Simulation summary

clean Mo(110) surface versus an a-Ta2O5 surface with 4.7 OH groups per nm², initial uptake of MoCl5 after the inhibitor pyridine (100 Pa; a full layer wherever it stays), precursor pressure of 10 Pa / transition-state theory on rev-vdW-DF2//r²SCAN+rVV10 (no better than guessing on published processes) (remark: this method missed its lab check on sticking probabilities; first steps on ideal surfaces, not a film's selectivity; one patch of a glass that a learned potential made; the slab has a lower form; this approach missed its lab check on selectivity; uptake on Mo(110) may be too high; uptake on Ta2O5 may be too high) / log10[uptake rate on Mo(110) / uptake rate on Ta2O5] at 250 °C 0.0